Computed values

* Mg2FePt9 in #123: r2SCAN meta-GGA ρλ figure of merit along the worst transport axis 22.5 ×10⁻¹⁶ Ω m²
* CaCu2Zn in #194: r2SCAN meta-GGA density of electronic states at ε_F 0.41 per eV per atom
* MoOF4 in P21/c: r2SCAN+rVV10 Mo 4d electron count per atom (filled states) 3.1, occupied Mo 4d band centre relative to the VBM -3.44 eV, O 2p electron count per atom (filled states) 4.3, occupied O 2p band centre relative to the VBM -1.05 eV, F 2p electron count per atom (filled states) 5.4, occupied F 2p band centre relative to the VBM -1.89 eV
* K3PO3S in #161: HSE06 hybrid DFT calculated E_g^dir 5.09 eV, calculated electronic band gap E_g with SOC included 5.07 eV
* KNaSrCl4 in #74: r2SCAN+rVV10 formation energy relative to the convex hull 69 meV/atom, cohesive energy per atom 3.78 eV per atom, theoretical density 2.36 g/cm³
* Y4Sb2TeSe in P2/m: r2SCAN+rVV10 V_zz at the Te nucleus -3.84 ×10²¹ V/m², asymmetry parameter of the electric field gradient at Te 0.45, V_zz at the Se nucleus -2.00 ×10²¹ V/m², asymmetry parameter of the electric field gradient at Se 0.78
* Ca2BiMnO6 in C2/m: r2SCAN+U shifted to the HSE06 gap refractive index along the b axis at 589 nm 2.36, refractive index n_c at 589 nm 2.41, refractive index along a* (λ = 589 nm) 2.80
* rutile-type IrO2: r2SCAN meta-GGA bulk modulus B_0 299 GPa
* ZnTa2O6 in C2/m: r2SCAN meta-GGA C11 220 GPa, C12 85.0 GPa, C13 91.9 GPa, C22 291 GPa, C23 73.0 GPa, C33 179 GPa
* Ag2Zn4Al5 in #55: r2SCAN meta-GGA 450 nm reflectance 82 %, 550 nm reflectance 81 %, 633 nm reflectance 86 %, 650 nm reflectance 86 %
* Ag3FeCl2F6 in #12: r2SCAN+U Ag 4d electron count per atom (filled states) 9.6, mean energy of the filled silver 4d states measured from the Fermi level -2.61 eV, Fe 3d electron count per atom (filled states) 5.5, mean energy of the filled iron 3d states measured from the Fermi level -6.29 eV, Cl 3p electron count per atom (filled states) 5.4, mean energy of the filled chlorine 3p states measured from the Fermi level -3.10 eV
* TlMnTc2O8 in #12: r2SCAN meta-GGA Curie point T_c 85 K, magnetic transition temperature (MFA) 138 K, T_CW 138 K, energy width of the spin-wave spectrum 33 meV
* Cr3GaC in #221: r2SCAN meta-GGA V/N 12.3 Å^3/atom
* C18H28MnN6O2S2 in #2: r2SCAN+rVV10 N 2p electron count per atom (filled states) 3.4, occupied N 2p band centre relative to the VBM -5.17 eV, H 1s electron count per atom (filled states) 0.6, occupied H 1s band centre relative to the VBM -6.64 eV, Mn 3d electron count per atom (filled states) 5.2, occupied Mn 3d band centre relative to the VBM -2.10 eV
* Be2MnF6 in #15: r2SCAN+U shifted to the HSE06 gap photon energy at which the direct absorption coefficient reaches 1 μm⁻¹ 8.20 eV, calculated offset of the absorption onset above the band gap 2.04 eV, photon energy at which the direct absorption coefficient reaches 10 μm⁻¹ 9.84 eV, direct absorption coefficient at 589 nm 0.00 per μm, ideal solar cell efficiency for a 0.5 μm thick absorber with direct absorption only 0.0 %
* NaAgMn2Cl6 in #146: r2SCAN+U electron effective mass for density of states calculations 0.30 m0, effective density of states at the conduction band edge at 300 K 4e+18 cm⁻³, energy offset of the next same-spin conduction band 0.51 eV, energy of the opposite-spin conduction band minimum above the CBM 0.03 eV, effective hole mass 5.9 m0, valence band DOS mass 4.4 m0